Computed values

TiNiPt5 (P4/mmm)
functional: PET-OMat-S (machine-learned potential)
mean atomic volume: 15.7 Å³ per atom

GeSi3 (P3m1)
functional: GFN1-xTB (tight binding)
mean atomic volume: 22.6 Å³ per atom